Simulation summary

formula	system	functional	remark	atoms-in-molecules (AIM) charge on Ge in the ground state [e]	QTAIM charge of Ge in the presence of the core hole, including the hole's charge [e]
bare Ge(100), with buckled dimers (p(2×2))	surface Ge atom (bonded to 3 Ge, and to F of the adsorbate; 0.7 Å below the adsorbate-free surface's top heavy atom) beside intact adsorbed WF6, coverage 0.78 per nm²	r2SCAN on r2SCAN+rVV10 geometries	partly dissociated, with a bond stretched by over 18%	0.44	0.24